Simulation summary

| Formula | Symmetry | Theory | Result |
|---|---|---|---|
| CrF8In2Ti | P-1 | r²SCAN+U+rVV10 | average on-site plus induced spin moment μs per Cr 3 μB; average on-site plus induced spin moment μs per Ti 1 μB |
| HgMnO6Te | P312 | r²SCAN+U | average on-site plus induced spin moment μs per Mn 3 μB |
| CrFeTiV | P4mm | r²SCAN | average on-site plus induced spin moment μs per V 1.41 μB; average on-site plus induced spin moment μs per Cr 1.42 μB; average on-site plus induced spin moment μs per Fe 1.15 μB |
| Mn(BF4)F | C2/c | r²SCAN+U | average on-site plus induced spin moment μs per Mn 5 μB |
| CrK2S3 | C2/c | r²SCAN+rVV10 | average on-site plus induced spin moment μs per Cr 2 μB |
| Cl6KPbTi | Cc | r²SCAN+U+rVV10 | average on-site plus induced spin moment μs per Ti 1 μB |
| ZnNiFe4O8 | R3m | r²SCAN | average on-site plus induced spin moment μs per Ni 1.96 μB |
| AlFe2GaRh2Zr2 | P-4m2 | r²SCAN | average on-site plus induced spin moment μs per Fe 2.29 μB |
| Bi2CrO6Zn | P1 | r²SCAN+U | average on-site plus induced spin moment μs per Cr 2 μB |
| FeNa3O4 | P2/c | r²SCAN | average on-site plus induced spin moment μs per Fe 2.97 μB |
| CoGa2La | Cmmm | r²SCAN | average on-site plus induced spin moment μs per Co 1.16 μB |
| As4VW | Cm | r²SCAN | average on-site plus induced spin moment μs per V 0.72 μB |
| FeOTe | Pmma | r²SCAN | average on-site plus induced spin moment μs per Fe 4.18 μB |
| C10H8CoN2O6V2 | P-1 | r²SCAN+rVV10 | average on-site plus induced spin moment μs per Co 3 μB |
| F12MnTa2 | P-1 | r²SCAN+U+rVV10 | average on-site plus induced spin moment μs per Mn 5 μB |
| Br6Cs2Cu2K | C2/m | r²SCAN | average on-site plus induced spin moment μs per Cu 0.50 μB |
| Ba2CrO4 | Pnma | r²SCAN+U | average on-site plus induced spin moment μs per Cr 2 μB |
| AgNiTiS3 | P21/m | r²SCAN | average on-site plus induced spin moment μs per Ni 0.79 μB |
| CCoPtSc2 | P4/mmm | r²SCAN | average on-site plus induced spin moment μs per Co 1.26 μB |
| CuHgO4P | C2/m | r²SCAN | average on-site plus induced spin moment μs per Cu 1 μB |
| CaF6TlV | Imma | r²SCAN+U | average on-site plus induced spin moment μs per V 2 μB |
| Ba3CuO8Ti2 | C2/m | r²SCAN+U | average on-site plus induced spin moment μs per Cu 1 μB |
| AuBaF6 | C2/m | r²SCAN | average on-site plus induced spin moment μs per Au 1 μB |
| In2CrF5 | C2/m | r²SCAN+U+rVV10 | average on-site plus induced spin moment μs per Cr 3 μB |
| O5SiV2 | Fddd | r²SCAN+U | average on-site plus induced spin moment μs per V 2 μB |
| OsHCl6 | P-1 | r²SCAN+rVV10 | average on-site plus induced spin moment μs per Os 3 μB |
| GdScO3 | Pnma | r²SCAN | average on-site plus induced spin moment μs per Gd 7 μB |
| CuPt2Rh | R-3m | r²SCAN | average on-site plus induced spin moment μs per Rh 0.97 μB |
| Sr2TbRuO6 | P21/c | r²SCAN | average on-site plus induced spin moment μs per Ru 2.92 μB |
| CrGaIn2O6 | R3 | r²SCAN+U | average on-site plus induced spin moment μs per Cr 3 μB |
| FeGe2RuY | I-4m2 | r²SCAN | average on-site plus induced spin moment μs per Fe 3.01 μB |
| Cl12NiRb4Sb | Cmmm | r²SCAN+U+rVV10 | average on-site plus induced spin moment μs per Ni 1 μB |